Simulation summary

Task: estimate the HISS result for a sheet of GaSF (R3m) (1 layer).
Answer: calculated electronic band gap 5.34 eV

Task: estimate the HSE result for monoclinic BaIn2P2 (C2/m).
Answer: calculated electronic band gap 0.66 eV